Calculated properties

When Li2SnMg2Te4 [C2/m, #12] is calculated with PBEsol, the lowest ω_opt(Γ) (< 0 if imaginary) is -40.92 cm-1.
We ran PBEsol on alpha-Ta2C [P-3m1, #164] and found that its lowest ω_opt(Γ) (< 0 if imaginary) is 128.6 cm-1.
When Sc2S [P4/nmm, #129] ((100) plane strained biaxially by +1.5%, remaining dimensions unchanged) is calculated with PET-OMat-S (machine-learned potential), the lowest ω_opt(Γ) (< 0 if imaginary) is 88.24 cm-1.
When PtNi2Co3 [P4/mmm] (on the lattice of PtNi2Al3) is calculated with r2SCAN, the lowest ω_opt(Γ) (< 0 if imaginary) is 86.28 cm-1.